Relaxed structures from a DFT study of Ga on Hf's site near the interface of amorphous HfO2 on amorphous InGaZnO4

They can include metastable forms and reference structures, such as a clean host or a free molecule. Learned potentials proposed many of the starting structures, and made any amorphous part.

A periodic cell (Ga21Hf39In20O160Zn20, charge -1), relaxed in r2SCAN:
260
Lattice="11 0 0 0 11 0 0 0 26.3517" pbc="T T T"
O 6.093 8.507 0.073
In 1.696 9.356 0.181
O 0.212 1.117 0.275
O 4.391 5.78 0.429
O 5.211 0.192 0.507
O 3.438 8.321 0.646
Ga 0.823 4.402 0.714
O 10.366 5.679 0.89
Zn 5.099 2.099 1.014
In 9.6 2.246 1.038
O 0.136 8.034 1.113
O 7.804 9.863 1.391
Zn 6.967 7.504 1.499
O 7.181 5.457 1.596
In 4.842 9.612 1.774
Zn 7.235 0.647 1.932
In 1.713 1.113 1.887
O 1.846 5.482 1.915
In 9.763 9.575 1.923
O 0.818 10.223 1.963
O 0.778 3.072 2.132
O 3.528 2.176 2.205
Ga 8.973 5.59 2.215
In 3.629 6.655 2.187
O 6.562 2.464 2.336
Ga 0.64 6.831 2.449
O 8.713 7.501 2.354
O 9.175 3.756 2.676
O 5.375 7.782 2.748
O 9.178 0.982 2.765
Zn 6.122 4.275 2.751
Zn 2.827 3.827 2.892
O 3.265 10.478 2.864
O 1.989 7.847 3.147
O 4.473 4.9 3.433
O 5.911 10.901 3.355
Ga 1.735 9.651 3.587
Zn 4.239 0.989 3.673
O 10.45 6.03 3.652
Zn 8.063 2.462 3.808
In 0.038 3.975 3.893
O 10.203 9.352 4
O 1.211 0.663 4.112
O 7.646 5.99 4.528
In 9.07 7.64 4.548
In 10.177 0.426 4.638
O 1.962 4.116 4.633
In 5.781 7.185 4.717
Ga 6.831 10.408 4.84
O 3.687 6.847 4.96
O 7.233 8.666 5.042
O 6.785 3.235 5.085
O 8.166 0.662 5.304
O 10.193 2.684 5.25
O 3.733 1.78 5.374
In 3.664 4.816 5.549
O 2.076 9.465 5.454
Ga 7.256 4.804 5.88
In 2.023 0.672 6.092
Zn 5.422 2.159 6.077
Ga 2.994 8.024 6.14
O 5.932 0.099 6.327
O 5.633 5.6 6.319
O 9.887 7.547 6.504
O 10.974 10.772 6.53
O 4.726 8.475 6.771
Zn 0.371 8.825 6.764
Ga 10.617 3.088 6.99
Ga 7.72 0.986 7.115
O 8.322 4.905 7.396
O 1.796 7.455 7.398
O 0.05 4.803 7.473
Ga 4.857 10.156 7.485
O 0.992 1.96 7.633
O 3.277 4.519 7.588
Ga 9.728 6.13 7.615
O 6.439 2.243 7.737
Zn 5.557 6.962 7.723
O 3.129 10.769 7.724
O 9.18 2.184 7.804
Zn 1.736 5.631 8.082
O 8.444 10.618 8.122
In 10.395 0.414 8.462
O 7.202 7.261 8.69
In 7.781 3.48 8.931
O 0.58 9.553 8.861
O 5.731 10.412 9.062
Zn 2.014 2.296 9.186
Ga 4.187 4.544 9.267
O 4.509 6.452 9.268
In 7.545 9.185 9.268
Ga 2.361 10.016 9.257
O 10.234 6.701 9.356
Zn 5.492 1.401 9.45
O 3.923 2.688 9.569
O 6.087 4.479 10.018
O 3.617 8.911 10.002
O 2.397 5.4 10.123
Ga 10.884 8.354 10.097
O 2.145 0.48 10.301
O 7.168 1.967 10.291
O 10.096 0.948 10.432
Ga 3.146 7.144 10.546
O 9.007 3.977 10.598
In 6.323 6.59 10.56
O 9.254 9.052 10.624
Ga 9.622 5.699 10.797
O 1.331 2.771 10.968
O 1.38 7.891 11.085
O 6.464 8.757 11.09
Ga 4.908 9.846 11.09
O 5.051 0.673 11.316
In 8.305 0.641 11.356
Zn 0.649 0.604 11.578
In 3.384 1.844 11.585
O 8.171 6.438 11.635
Zn 6.768 3.336 11.711
Ga 1.701 4.426 11.657
O 10.991 5.218 11.921
O 4.536 6.741 11.89
O 3.483 3.915 12.17
In 9.871 3.22 12.446
In 8.567 8.441 12.567
O 0.265 9.925 12.55
O 4.218 9.41 12.77
O 7.935 2.157 12.886
Ga 4.467 5.221 12.897
Ga 1.05 8.305 12.969
O 8.008 10.489 13.008
O 6.191 4.521 13.149
O 10.772 1.539 13.201
O 2.628 0.996 13.321
O 2.004 6.663 13.445
O 10.378 7.477 13.385
Zn 5.505 8.241 13.465
O 1.155 3.903 13.603
Zn 7.761 5.78 13.737
O 7.202 7.61 13.854
O 9.381 4.587 13.993
Zn 10.294 10.694 13.959
Hf 0.211 5.712 14.15
Zn 3.277 10.306 14.149
Hf 1.427 2.107 14.469
Hf 7.408 0.944 14.603
O 4.262 5.499 14.726
O 1.851 8.838 14.723
O 5.643 2.233 15.052
Hf 2.99 7.12 15.262
O 4.709 8.203 15.306
Hf 5.67 4.209 15.402
O 8.959 10.845 15.356
O 0.671 0.292 15.498
O 8.418 2.327 15.701
O 7.342 5.178 15.699
O 6.083 10.807 15.71
O 2.879 2.596 15.842
O 1.65 5.646 15.833
O 0.075 2.763 15.924
O 10.197 5.985 15.936
O 3.335 10.717 16.051
Hf 9.201 4.228 16.211
Hf 9.987 1.124 16.544
Hf 4.526 1.235 16.521
Hf 1.322 9.723 16.715
Hf 5.862 9.003 16.758
O 7.536 8.004 16.893
O 2.424 7.845 17.127
O 10.828 8.228 17.124
O 5.364 4.237 17.328
Hf 1.778 3.318 17.49
Hf 0.626 6.388 17.472
O 10.91 4.307 17.648
O 10.505 10.576 17.787
O 5.117 7.374 17.891
O 5.862 1.456 18.02
O 8.324 4.565 17.97
Hf 6.77 6.062 18.127
Hf 9.049 8.711 18.108
O 9.342 1.952 18.264
O 3.47 2.236 18.259
O 2.247 10.261 18.354
O 5.114 9.905 18.483
O 7.967 10.361 18.506
O 2.136 5.094 18.561
O 1.029 1.969 18.689
Hf 3.564 8.477 19.003
Hf 5.209 3.19 19.157
O 8.149 7.133 19.164
Hf 9.881 3.735 19.314
O 10.619 6.069 19.326
Hf 9.712 0.382 19.604
Hf 6.328 0.235 19.712
Hf 2.565 0.821 19.713
O 5.866 5.245 19.685
O 1.688 7.719 19.662
O 9.99 8.894 19.941
O 6.852 2.491 20.146
O 4.567 1.269 20.363
Hf 1.412 5.701 20.402
O 8.684 4.747 20.541
O 0.53 0.115 20.636
O 4.301 7.573 20.624
O 3.041 9.909 20.587
O 9.766 2.136 20.691
O 4.149 3.81 20.791
O 0.441 3.982 20.79
O 8.133 0.151 20.857
Hf 9.287 6.669 20.909
Hf 0.81 9.068 21.024
O 6.008 9.912 21.386
O 2.247 1.914 21.468
Hf 4.691 5.718 21.59
Hf 7.527 3.546 21.704
O 0.201 6.977 21.735
O 7.886 7.795 21.794
Hf 0.339 2.146 21.954
O 2.595 5.926 21.979
Hf 4.215 9.218 22.243
Hf 4.132 2.333 22.344
O 6.531 5.197 22.278
Hf 7.925 9.742 22.314
O 10.097 9.434 22.492
O 2.127 8.671 22.551
O 4.104 0.232 22.831
O 6.21 2.416 22.875
O 8.98 5.673 22.858
O 5.102 7.381 23.049
O 8.884 2.826 23.059
O 4.174 4.269 23.223
O 0.512 3.341 23.549
Hf 1.557 6.976 23.469
Hf 7.264 6.739 23.553
O 0.393 0.755 23.696
O 8.549 0.118 23.896
O 7.249 8.798 24.038
Ga 10.325 10.268 24.12
Hf 9.783 4.369 24.223
O 3.276 2.099 24.325
Hf 7.498 1.925 24.442
O 4.032 9.271 24.458
O 6.201 0.342 24.609
O 0.121 5.972 24.573
O 2.989 6.349 24.691
O 0.75 8.499 24.831
Hf 4.193 0.237 24.867
O 5.91 5.9 24.877
Hf 1.244 2.012 25.114
Hf 3.956 4.391 25.194
O 8.145 3.728 25.268
O 8.471 6.598 25.254
Hf 4.61 7.452 25.317
O 9.5 9.399 25.661
Hf 7.443 10.052 25.684
O 5.481 3.191 25.837
Hf 10.21 7.313 25.78
O 10.658 3.42 25.912
O 2.459 0.281 26.029
O 2.228 3.702 26.043
Zn 6.799 4.762 26.187
O 8.053 1.162 26.335

A periodic cell (Ga21Hf39In20O160Zn20, net moment 1 μB), relaxed in r2SCAN:
260
Lattice="11 0 0 0 11 0 0 0 26.3517" pbc="T T T"
O 7.852 0.961 0.136
O 6.059 8.398 0.134
In 1.664 9.332 0.138
O 4.378 5.712 0.445
O 5.116 0.137 0.504
Ga 0.864 4.308 0.708
O 3.403 8.281 0.652
In 9.52 2.132 0.871
O 10.368 5.552 0.863
Zn 5.175 2.066 0.995
O 0.188 7.935 1.152
Zn 6.938 7.441 1.603
O 7.574 9.79 1.601
O 7.169 5.39 1.693
In 9.706 9.525 1.819
In 4.804 9.555 1.783
O 0.761 10.284 1.83
In 1.895 1.033 1.903
Zn 7.204 0.607 2.019
O 0.736 2.814 1.984
O 1.829 5.344 1.994
O 3.644 2.169 2.226
Ga 8.998 5.497 2.208
In 3.623 6.603 2.189
O 6.634 2.417 2.324
O 8.732 7.444 2.311
Ga 0.659 6.761 2.488
O 9.217 0.84 2.63
O 9.217 3.653 2.644
O 5.335 7.756 2.791
Zn 2.936 3.793 2.912
O 3.222 10.446 2.868
Zn 6.206 4.201 2.965
O 1.993 7.812 3.15
O 5.877 10.912 3.364
O 4.506 4.878 3.481
O 10.436 5.93 3.629
Ga 1.625 9.607 3.562
Zn 4.23 0.946 3.721
In 0.091 3.838 3.78
Zn 8.175 2.438 3.862
O 10.301 9.285 3.899
O 1.214 0.611 4.085
O 7.627 5.997 4.537
In 9.095 7.602 4.511
In 10.185 0.356 4.577
O 1.97 4 4.598
In 5.758 7.191 4.768
Ga 6.839 10.393 4.828
O 6.755 3.287 4.985
O 3.654 6.807 4.971
O 7.268 8.663 4.977
O 8.166 0.69 5.22
O 10.178 2.632 5.187
O 3.725 1.746 5.391
O 2.046 9.43 5.432
In 3.629 4.797 5.571
Ga 7.245 4.812 5.893
In 2.005 0.621 6.084
Zn 5.419 2.167 6.059
Ga 2.978 8.009 6.135
O 5.951 0.099 6.297
O 5.62 5.588 6.337
O 9.903 7.522 6.461
O 10.945 10.747 6.488
O 4.747 8.468 6.706
Zn 0.372 8.805 6.771
Ga 10.624 3.061 6.933
Ga 7.735 0.984 7.081
O 0.063 4.774 7.419
O 8.332 4.893 7.38
O 1.802 7.44 7.412
Ga 4.868 10.145 7.456
O 0.99 1.929 7.599
O 3.254 4.486 7.591
Ga 9.752 6.107 7.58
O 6.466 2.263 7.678
Zn 5.55 6.965 7.732
O 3.13 10.722 7.696
O 9.185 2.173 7.76
Zn 1.725 5.617 8.108
O 8.453 10.593 8.05
In 10.391 0.401 8.442
O 7.194 7.273 8.683
O 0.584 9.55 8.829
In 7.793 3.475 8.922
O 5.749 10.425 9.016
Zn 2.023 2.285 9.153
Ga 4.192 4.535 9.265
O 4.498 6.443 9.252
O 10.252 6.687 9.319
In 7.55 9.199 9.256
Ga 2.369 10.002 9.254
Zn 5.49 1.387 9.435
O 3.934 2.672 9.545
O 6.093 4.481 9.997
O 3.639 8.912 9.996
O 2.386 5.401 10.105
Ga 10.889 8.346 10.069
O 2.143 0.475 10.278
O 7.162 1.964 10.269
O 10.079 0.941 10.408
Ga 3.145 7.144 10.536
O 9.025 3.977 10.571
In 6.321 6.599 10.557
O 9.265 9.046 10.598
Ga 9.63 5.702 10.773
O 1.341 2.763 10.937
O 1.389 7.917 11.063
O 6.475 8.779 11.08
Ga 4.905 9.835 11.118
O 5.049 0.662 11.299
In 8.297 0.653 11.363
Zn 0.641 0.63 11.557
In 3.384 1.841 11.571
Ga 1.703 4.414 11.636
O 8.18 6.443 11.612
Zn 6.742 3.337 11.698
O 0.002 5.226 11.897
O 4.533 6.751 11.866
O 3.499 3.926 12.123
In 9.861 3.233 12.435
In 8.584 8.456 12.555
O 0.281 9.963 12.556
O 4.222 9.412 12.798
O 7.928 2.175 12.879
Ga 4.454 5.239 12.885
Ga 1.062 8.342 12.959
O 8.046 10.505 13.024
O 6.177 4.535 13.123
O 10.79 1.573 13.194
O 2.649 1.026 13.33
O 10.394 7.496 13.346
O 2.019 6.715 13.44
Zn 5.525 8.274 13.515
O 1.192 3.931 13.581
Zn 7.756 5.786 13.684
O 7.219 7.624 13.837
O 9.399 4.61 13.965
Zn 10.305 10.734 13.966
Hf 0.232 5.737 14.115
Zn 3.282 10.337 14.167
Hf 1.444 2.143 14.474
Hf 7.43 0.976 14.627
O 4.261 5.54 14.711
O 1.847 8.875 14.743
O 5.664 2.271 15.069
Hf 2.989 7.16 15.272
O 4.716 8.235 15.343
Hf 5.667 4.251 15.4
O 8.988 10.898 15.379
O 0.685 0.335 15.519
O 7.352 5.197 15.628
O 8.441 2.368 15.715
O 6.11 10.843 15.734
O 2.893 2.647 15.849
O 1.652 5.675 15.819
O 0.1 2.814 15.929
O 10.201 6.035 15.89
O 3.366 10.758 16.062
Hf 9.19 4.286 16.172
Hf 4.539 1.284 16.534
Hf 10.012 1.174 16.578
Hf 1.306 9.755 16.729
Hf 5.851 9.057 16.799
O 7.526 8.057 16.957
O 2.392 7.874 17.144
O 10.796 8.283 17.138
O 5.402 4.295 17.337
Hf 0.588 6.432 17.432
Hf 1.779 3.387 17.485
O 10.886 4.367 17.647
O 10.498 10.627 17.826
O 8.306 4.645 17.93
O 5.088 7.424 17.919
O 5.868 1.479 18.049
Hf 6.747 6.136 18.17
Hf 9.05 8.763 18.181
O 9.329 1.986 18.304
O 3.484 2.302 18.268
O 2.273 10.293 18.347
O 5.113 9.934 18.542
O 2.11 5.187 18.551
O 7.965 10.413 18.569
O 1.032 2.025 18.666
Hf 3.537 8.526 19.026
Hf 5.242 3.223 19.158
O 8.111 7.21 19.239
Hf 9.82 3.779 19.279
O 10.581 6.204 19.299
Hf 9.684 0.423 19.663
Hf 2.567 0.861 19.685
O 5.83 5.319 19.702
O 1.659 7.832 19.726
Hf 6.326 0.254 19.773
O 9.971 9.036 20.026
O 6.854 2.512 20.193
O 4.572 1.271 20.38
Hf 1.388 5.829 20.371
O 8.6 4.774 20.484
O 0.543 0.205 20.599
O 3.004 9.952 20.632
O 0.397 4.099 20.694
O 4.271 7.614 20.662
O 9.688 2.228 20.77
O 4.191 3.825 20.789
O 8.124 0.173 20.947
Hf 9.27 6.647 20.918
Hf 0.799 9.174 21.117
O 2.294 2.044 21.366
O 6.012 9.909 21.46
Hf 4.667 5.72 21.584
Hf 0.402 2.305 21.844
Hf 7.582 3.547 21.761
O 0.15 7.037 21.774
O 7.971 7.804 21.898
O 2.562 5.927 21.968
Hf 4.137 2.33 22.313
O 6.507 5.187 22.285
Hf 4.192 9.213 22.257
Hf 7.944 9.759 22.409
O 2.111 8.663 22.614
O 10.109 9.626 22.675
O 4.042 0.22 22.844
O 8.943 5.528 22.82
O 6.177 2.411 22.897
O 5.098 7.367 23.099
O 4.159 4.273 23.206
O 8.711 2.858 23.298
O 0.631 0.873 23.355
O 0.415 3.42 23.512
Hf 1.508 6.942 23.492
Hf 7.26 6.678 23.558
O 8.44 0.145 24.037
O 7.253 8.728 24.115
Ga 10.298 10.772 24.152
O 3.263 2.115 24.29
Hf 9.683 4.395 24.378
O 3.97 9.256 24.518
O 6.1 0.276 24.615
Hf 7.288 1.956 24.57
O 0.097 5.912 24.59
O 2.983 6.289 24.692
Hf 4.109 0.232 24.871
O 5.906 5.827 24.907
O 0.713 8.367 24.918
Hf 1.199 2.026 24.959
Hf 3.976 4.343 25.164
O 8.519 6.256 25.212
Hf 4.574 7.401 25.308
O 5.559 3.07 25.737
O 8.248 3.506 25.689
O 10.726 0.702 25.761
Hf 10.185 7.257 25.849
Hf 7.325 9.955 25.763
O 10.757 3.254 25.927
O 2.253 3.668 26.009
O 9.229 9.119 26.026
O 2.349 0.403 26.107
Zn 6.839 4.761 26.244

A periodic cell (Ga21Hf39In20O160Zn20, charge +1), relaxed in r2SCAN:
260
Lattice="11 0 0 0 11 0 0 0 26.3517" pbc="T T T"
O 7.839 0.972 0.127
O 6.053 8.412 0.123
In 1.662 9.323 0.151
O 4.389 5.718 0.439
O 5.062 0.166 0.491
O 3.413 8.283 0.648
Ga 0.87 4.311 0.708
In 9.5 2.147 0.881
O 10.371 5.551 0.859
Zn 5.186 2.083 1.008
O 0.188 7.937 1.153
Zn 6.971 7.508 1.617
O 7.584 9.771 1.586
O 7.173 5.417 1.696
In 9.707 9.532 1.826
In 4.811 9.567 1.785
O 0.757 10.292 1.825
In 1.893 1.039 1.91
Zn 7.226 0.6 2.04
O 0.75 2.831 1.991
O 1.848 5.358 1.976
O 3.646 2.175 2.226
Ga 9.006 5.5 2.212
In 3.636 6.613 2.204
O 6.641 2.426 2.332
O 8.756 7.44 2.321
Ga 0.669 6.762 2.488
O 9.228 0.841 2.63
O 9.216 3.655 2.647
O 5.348 7.767 2.789
Zn 2.937 3.799 2.91
O 3.215 10.452 2.855
Zn 6.215 4.213 2.96
O 1.999 7.821 3.144
O 5.866 10.903 3.367
O 4.512 4.883 3.473
O 10.451 5.926 3.629
Ga 1.619 9.612 3.565
Zn 4.226 0.946 3.724
In 0.095 3.839 3.789
Zn 8.175 2.445 3.876
O 10.318 9.284 3.903
O 1.213 0.614 4.086
O 7.636 5.994 4.54
In 9.108 7.601 4.519
In 10.184 0.357 4.581
O 1.978 4.014 4.597
In 5.77 7.195 4.769
Ga 6.832 10.391 4.832
O 6.754 3.284 5.005
O 3.664 6.817 4.96
O 7.278 8.664 4.975
O 8.161 0.689 5.22
O 10.174 2.634 5.189
O 3.725 1.742 5.396
O 2.055 9.436 5.432
In 3.634 4.807 5.572
Ga 7.246 4.816 5.899
In 2.006 0.621 6.087
Zn 5.415 2.167 6.067
Ga 2.985 8.013 6.13
O 5.958 0.091 6.315
O 5.621 5.595 6.338
O 9.904 7.521 6.47
O 10.946 10.743 6.489
O 4.749 8.467 6.717
Zn 0.376 8.802 6.772
Ga 10.619 3.061 6.936
Ga 7.73 0.98 7.082
O 0.061 4.772 7.427
O 8.329 4.892 7.39
O 1.807 7.44 7.405
Ga 4.867 10.143 7.469
O 0.985 1.928 7.6
O 3.261 4.496 7.596
Ga 9.75 6.105 7.587
O 6.452 2.25 7.698
Zn 5.545 6.962 7.74
O 3.132 10.729 7.704
O 9.177 2.171 7.759
Zn 1.724 5.619 8.104
O 8.447 10.594 8.06
In 10.389 0.399 8.439
O 7.194 7.266 8.687
O 0.581 9.546 8.831
In 7.794 3.471 8.926
O 5.738 10.416 9.046
Zn 2.017 2.283 9.153
Ga 4.189 4.535 9.273
O 4.507 6.442 9.276
O 10.249 6.686 9.327
In 7.563 9.187 9.258
Ga 2.361 10.004 9.253
Zn 5.495 1.403 9.431
O 3.93 2.671 9.546
O 6.092 4.474 10.01
O 3.63 8.908 9.992
O 2.385 5.409 10.11
Ga 10.89 8.343 10.072
O 2.141 0.474 10.283
O 7.163 1.958 10.277
O 10.084 0.945 10.404
Ga 3.143 7.147 10.544
O 9.012 3.977 10.585
In 6.328 6.59 10.56
O 9.267 9.047 10.605
Ga 9.626 5.701 10.779
O 1.345 2.766 10.939
O 1.387 7.917 11.074
O 6.478 8.77 11.086
Ga 4.922 9.845 11.06
O 5.047 0.674 11.289
In 8.309 0.652 11.364
Zn 0.638 0.621 11.557
In 3.374 1.849 11.571
Ga 1.7 4.42 11.637
O 8.18 6.445 11.625
Zn 6.752 3.344 11.703
O 10.996 5.223 11.904
O 4.539 6.774 11.896
O 3.502 3.936 12.117
In 9.859 3.236 12.442
In 8.587 8.456 12.561
O 0.272 9.961 12.562
O 4.261 9.47 12.777
O 7.927 2.175 12.883
Ga 4.457 5.24 12.891
Ga 1.052 8.34 12.964
O 8.059 10.506 13.027
O 6.183 4.542 13.136
O 10.785 1.569 13.192
O 2.649 1.026 13.33
O 2.015 6.711 13.447
O 10.389 7.492 13.358
Zn 5.516 8.262 13.455
O 1.19 3.929 13.583
Zn 7.758 5.796 13.7
O 7.207 7.632 13.842
O 9.392 4.609 13.977
Zn 10.287 10.733 13.964
Hf 0.228 5.732 14.121
Zn 3.273 10.333 14.156
Hf 1.436 2.138 14.469
Hf 7.429 0.981 14.626
O 4.254 5.524 14.719
O 1.855 8.875 14.735
O 5.661 2.269 15.063
Hf 2.988 7.145 15.269
O 4.724 8.223 15.293
Hf 5.674 4.248 15.397
O 8.981 10.899 15.389
O 0.681 0.332 15.521
O 8.435 2.37 15.722
O 7.35 5.213 15.655
O 6.104 10.844 15.727
O 2.886 2.635 15.846
O 1.65 5.666 15.824
O 0.094 2.812 15.927
O 10.2 6.034 15.898
O 3.372 10.742 16.057
Hf 9.192 4.283 16.179
Hf 4.528 1.28 16.519
Hf 10.01 1.172 16.581
Hf 1.304 9.752 16.721
Hf 5.846 9.053 16.766
O 7.521 8.063 16.953
O 2.393 7.873 17.136
O 10.797 8.282 17.139
O 5.399 4.284 17.333
Hf 0.589 6.43 17.435
Hf 1.778 3.387 17.479
O 10.886 4.363 17.647
O 10.495 10.624 17.832
O 8.307 4.641 17.945
O 5.071 7.417 17.878
O 5.853 1.464 18.045
Hf 6.761 6.128 18.148
Hf 9.05 8.767 18.176
O 9.334 1.991 18.309
O 3.483 2.299 18.264
O 2.277 10.288 18.34
O 5.124 9.914 18.529
O 2.112 5.183 18.55
O 7.97 10.42 18.573
O 1.034 2.021 18.662
Hf 3.53 8.523 19.01
Hf 5.24 3.222 19.149
O 8.115 7.201 19.224
Hf 9.827 3.785 19.288
O 10.582 6.184 19.302
Hf 9.678 0.429 19.663
Hf 2.561 0.858 19.678
O 5.836 5.32 19.688
O 1.656 7.824 19.714
Hf 6.326 0.242 19.77
O 9.964 9.008 20.031
O 6.849 2.499 20.184
O 4.567 1.26 20.373
Hf 1.394 5.819 20.372
O 8.606 4.772 20.504
O 0.535 0.198 20.595
O 4.276 7.609 20.644
O 3 9.944 20.623
O 0.409 4.088 20.696
O 9.677 2.232 20.781
O 4.194 3.821 20.781
O 8.12 0.172 20.949
Hf 9.275 6.657 20.913
Hf 0.801 9.165 21.108
O 2.294 2.03 21.367
O 6.007 9.902 21.448
Hf 4.678 5.718 21.57
Hf 0.4 2.296 21.846
Hf 7.579 3.52 21.754
O 0.158 7.034 21.771
O 7.955 7.8 21.886
O 2.575 5.926 21.964
Hf 4.189 9.199 22.244
Hf 4.137 2.326 22.304
O 6.514 5.172 22.287
Hf 7.946 9.753 22.403
O 2.111 8.658 22.604
O 10.096 9.62 22.68
O 4.064 0.213 22.832
O 8.955 5.55 22.827
O 6.172 2.394 22.901
O 5.097 7.358 23.086
O 4.165 4.268 23.196
O 8.698 2.866 23.312
O 0.622 0.865 23.355
O 0.405 3.413 23.512
Hf 7.265 6.681 23.549
Hf 1.511 6.938 23.491
O 8.415 0.142 24.03
O 7.247 8.727 24.108
Ga 10.282 10.769 24.155
O 3.254 2.106 24.274
Hf 9.683 4.395 24.384
O 3.958 9.252 24.501
Hf 7.277 1.974 24.594
O 0.101 5.906 24.587
O 6.079 0.281 24.658
O 2.989 6.281 24.692
Hf 4.078 0.227 24.869
O 5.897 5.829 24.899
O 0.731 8.353 24.919
Hf 1.185 2.024 24.959
Hf 3.973 4.344 25.154
O 8.516 6.264 25.21
Hf 4.574 7.414 25.304
O 5.561 3.082 25.738
O 8.241 3.526 25.7
O 10.704 0.706 25.755
Hf 10.195 7.254 25.847
Hf 7.357 9.948 25.766
O 10.753 3.252 25.933
O 2.253 3.666 25.997
O 9.252 9.124 26.002
O 2.324 0.401 26.093
Zn 6.839 4.795 26.254
